When Y2Pt4ZnGe3 (space group P-4m2) is calculated with r²SCAN, the density of states at the Fermi energy including spin-orbit interaction is 0.46 per eV per atom.
When Ho₃Os₄Si₁₃ (space group Pm3̄n) is calculated with r²SCAN, the Os–Si nearest-neighbor distance is 2.41 Å, the nearest-neighbour spacing d(Si–Si) is 2.42 Å and the Ho–Os nearest-neighbor distance is 3.10 Å.
We ran HSE on Na₂CuF₄ (space group P2₁/c) and found that its calculated direct gap Eg^dir is 4.96 eV.
We ran r²SCAN on Ta₄AlSiC₂ (space group P6̄m2) and found that its imaginary part of the interband dielectric function at 0.5 eV is 43, its imaginary part of the interband dielectric function at 0.75 eV is 43, its imaginary part of the interband dielectric function at 1 eV is 34, its imaginary part of the interband dielectric function at 1.25 eV is 26, its imaginary part of the interband dielectric function at 1.5 eV is 22 and its imaginary part of the interband dielectric function at 2 eV is 23.
We ran r2SCAN+U on Cs2PbCuF6 (space group I4/mmm) and found that its V/N is 18 A^3/atom.
When Sc₃Ni₂Ir (space group P4/mmm) is calculated with r²SCAN, the real part of the dielectric function at 633 nm is -3.3 and the optical dielectric constant (imaginary part, 633 nm) is 8.7.
We ran r²SCAN on ZrNbPd₁₄ (space group P4/mmm) and found that its unscreened Drude plasma frequency ħω_p is 4.03 eV, its minimum unscreened plasma energy over polarizations is 3.25 eV, its lowest plasmon frequency is 8.57 eV, its negative of the ratio of the real to the imaginary part of the permittivity at 633 nm is 0.12, its fraction of incident sunlight absorbed by an opaque specimen is 37 % and its visible light transmission (VLT) through a 10 nm film is 15 %.
We ran r²SCAN on Zn₇Al (space group Fm3̄m) and found that its calculated band gap is 0.0 eV.
When TiAl8 (space group I4/mmm) is calculated with r²SCAN, the Ti–Al nearest-neighbor distance is 2.79 Å and the nearest-neighbour spacing d(Al–Al) is 2.80 Å.
When LaIrPdGa₂ (space group P4/nmm) is calculated with r²SCAN, the magnitude of the Pd quadrupole coupling constant is 159 MHz and the highest zero-field quadrupole resonance frequency of the Pd nuclei is 47.6 MHz.
When TiTaSn (space group I4/mmm) is calculated with r²SCAN, the N(EF) is 0.51 per eV per atom.
We ran r2SCAN+rVV10 on Na₂SnBr₅ (space group Cmcm) and found that its imaginary part of the interband dielectric function at 0.5 eV is 1.9, its imaginary part of the interband dielectric function at 0.75 eV is 0.00, its imaginary part of the interband dielectric function at 1 eV is 0.00, its imaginary part of the interband dielectric function at 1.25 eV is 0.00, its imaginary part of the interband dielectric function at 1.5 eV is 0.05 and its imaginary part of the interband dielectric function at 2 eV is 1.1.